DFT results

When Ni on Zr's site in monoclinic ZrO2 [P21/c] (charge +1, spin 1/2, about C1 symmetry, nucleus: Zr with 7 O at 2.04 to 2.26 Å, 4.23 Å from the atom with the most spin) is calculated with DD-PBE0 on HSE06 geometries (remark: hardly checked against measurements for such a metal; a lower, rearranged state exists; the isotropic part is numerically unsure by about 3 MHz; the isotropic part lacks core polarization), the a_iso(⁹¹Zr) is -0.69 MHz.